PBEsol run on trigonal Cd2 Mg3 S6 Zn1 in P3m1 finished: electron effective mass = 0.20 m_e
r²SCAN+D3(BJ)-ATM run on tetragonal Bi2 Br1 La1 O4 in P4/mmm finished: static dielectric constant = 30.0
PET-OMAD-S+D3(BJ) (machine-learned potential) run on trigonal Al1 As6 Ga5 in P3m1 finished: mean lattice thermal conductivity at 300 K = 23.89 W/(m K), lattice thermal conductivity across the c axis at 300 K = 26.13 W/(m K), lattice thermal conductivity along the c axis at 300 K = 19.41 W/(m K), mean lattice thermal conductivity at 300 K with a single isotope of each element = 24.20 W/(m K)
HSE06 run on tetragonal Pt2 Rh1 Sn1 in P4/mmm, +2.4% uniaxial strain along [110] finished: lowest optical phonon at the zone centre (negative if imaginary) = 105.8 cm⁻¹
r²SCAN+D3(BJ) run on orthorhombic Ca1 In2 O4 in Cmcm, on the lattice of CaSc2O4 finished: calculated smallest direct gap = 2.960 eV [measured: unstrained Ca1 In2 O4 (Pnma): band gap 3.2 eV (powder, approximate, RuO2-loaded photocatalyst)]
HSE06 run on rhombohedral Hg3 S3 Te1 Zn1 in R3m finished: volume = 26.5 Å³/atom
PBEsol+U run on CaEuPdPtGe6 in Amm2 finished: magnetic moment = 0.70 μB/atom
PBEsol run on tetragonal Al2 Ti1 V1 in P4/mmm finished: resistivity from phonons at 300 K (in the basal plane) = 20.06 μΩ cm, resistivity from phonons at 300 K (along c) = 19.05 μΩ cm, electron-phonon coupling constant λ = 0.355, electrons' mean free path at 300 K = 5.888 nm
r²SCAN+SOC run on trigonal Ge2 Pt2 Rh1 in P-3m1 finished: formation energy = -0.28 eV/atom
r2SCAN run on tetragonal Mo1 Nb1 Pd1 in P4/nmm, +1% biaxial strain in the (001) plane finished: lattice constant a = 3.272 Å, lattice constant c = 9.161 Å, density = 9.997 g/cm³, mean distance to the nearest neighbour = 2.716 Å, shortest distance from Pd to its first shell of neighbours = 2.696 Å, longest distance from Pd to its first shell of neighbours = 3.272 Å
DD-RSH-CAM run on orthorhombic F6 Sr1 Zr1 in Cmme, on the lattice of BaZrF6 finished: calculated band gap = 12.55 eV
OFR2 run on InGa2AlAs4 in C2/m finished: density of states within about 0.2 eV of the Fermi level = 0.377 states/eV per atom